Calculated properties

When Ca/Ta co-substituted anatase TiO2 with 1 Ca and 2 Ta on the Ti sublattice per 8 f.u. (most favorable arrangement found, no external stress) is calculated with LDA (remark: the same calculation in r2SCAN+rVV10 missed its lab check; these methods wrongly put other TiO2 phases below rutile), the relative energy (rutile = 0) is -27.5 meV per formula unit.
When a brookite cell of 8 TiO2 units with germanium on 4 of its titanium sites (quasi-random site occupation (one cell), zero-stress geometry) is calculated with LDA (remark: the same calculation in r2SCAN+rVV10 missed its lab check; these methods wrongly put other TiO2 phases below rutile; the brookite cell's phonons weren't tested), the relative energy (rutile = 0) is 47.4 meV per formula unit.
When anatase TiO2 with 1 B for Ti and 1 F for O in 8 formula units (lowest arrangement found, stress-free) is calculated with PBEsol (remark: the same calculation in r2SCAN+rVV10 missed its lab check; these methods wrongly put other TiO2 phases below rutile), the relative energy (rutile = 0) is -5.7 meV per formula unit.
We ran LDA on the α-PbO2-type polymorph of TiO2 with 7 substitutional Sn (Ti site) per 8 TiO2 units (quasi-random site occupation (one cell), zero-stress geometry) (remark: the same calculation in r2SCAN+rVV10 missed its lab check; these methods wrongly put other TiO2 phases below rutile; the α-PbO2-type cell's phonons weren't tested) and found that its relative energy (rutile = 0) is 11.7 meV per formula unit.
When the α-PbO2-type polymorph of TiO2 with 3 substitutional Si (Ti site) per 8 TiO2 units (quasi-random site occupation (one cell), zero-stress geometry) is calculated with HSE06 on r2SCAN+rVV10 geometries (remark: the same calculation in r2SCAN+rVV10 missed its lab check; these methods wrongly put other TiO2 phases below rutile; the α-PbO2-type cell's phonons weren't tested), the relative energy (rutile = 0) is 59.3 meV per formula unit.
When anatase-phase TiO2 with 1 Ga substituted for Ti and 1 H inserted interstitially in a cell of 16 formula units (most favorable arrangement found, no external stress) is calculated with HSE06 on r2SCAN+rVV10 geometries (remark: the same calculation in r2SCAN+rVV10 missed its lab check; the rutile cell can't hold a distortion that may lower it; these methods wrongly put other TiO2 phases below rutile), the relative energy (rutile = 0) is -67.7 meV per formula unit.
We ran r2SCAN+rVV10 on the α-PbO2-type polymorph of TiO2 with 4 substitutional Si (Ti site) per 8 TiO2 units (quasi-random site occupation (one cell), zero-stress geometry) (remark: this method missed its lab check; these methods wrongly put other TiO2 phases below rutile; the α-PbO2-type cell's phonons weren't tested) and found that its relative energy (rutile = 0) is 2.4 meV per formula unit.
We ran LDA on α-PbO2-type TiO2 with 2 Gd substituted for Ti and 1 O vacancy per 16 formula units (most favorable arrangement found, no external stress) (remark: the same calculation in r2SCAN+rVV10 missed its lab check; the rutile cell is partly reconstructed; the rutile cell can't hold a distortion that may lower it; the α-PbO2-type cell is partly reconstructed; these methods wrongly put other TiO2 phases below rutile; the α-PbO2-type cell's phonons weren't tested) and found that its relative energy (rutile = 0) is -84.3 meV per formula unit.
When Ga-doped anatase TiO2 (3 Ga substituting for Ti and 1 interstitial Ga per 12 formula units) (most favorable arrangement found, no external stress) is calculated with HSE06 on r2SCAN+rVV10 geometries (remark: the same calculation in r2SCAN+rVV10 missed its lab check; the rutile cell can't hold a distortion that may lower it; these methods wrongly put other TiO2 phases below rutile), the relative energy (rutile = 0) is -69.0 meV per formula unit.
We ran HSE06 on r2SCAN+rVV10 geometries on Sn-alloyed anatase TiO2 with 1 Sn on the Ti sublattice per 8 formula units (at zero stress) (remark: the same calculation in r2SCAN+rVV10 missed its lab check; these methods wrongly put other TiO2 phases below rutile) and found that its relative energy (rutile = 0) is -59.7 meV per formula unit.
We ran PBEsol on anatase TiO2 with 1 Al for Ti and 1 F for O in 8 formula units (lowest arrangement found, stress-free) (remark: the same calculation in r2SCAN+rVV10 missed its lab check; these methods wrongly put other TiO2 phases below rutile) and found that its relative energy (rutile = 0) is -26.0 meV per formula unit.
We ran HSE06 on r2SCAN+rVV10 geometries on (Lu, Ta) co-doped TiO2 in the α-PbO2 structure (1 Lu and 1 Ta on Ti sites per 8 f.u.) (most favorable arrangement found, no external stress) (remark: the same calculation in r2SCAN+rVV10 missed its lab check; functionals give different forms of the α-PbO2-type cell; these methods wrongly put other TiO2 phases below rutile; the α-PbO2-type cell's phonons weren't tested) and found that its relative energy (rutile = 0) is -37.5 meV per formula unit.